Simulation summary

| crystal | symmetry | system | theory | remark | substitution energy [eV] |
|---|---|---|---|---|---|
| La2BiTe | #166 | Br_Te, 1 in 7 | MS-PBEl | doubtful: it includes the strain energy of another functional's geometry | 0.65 |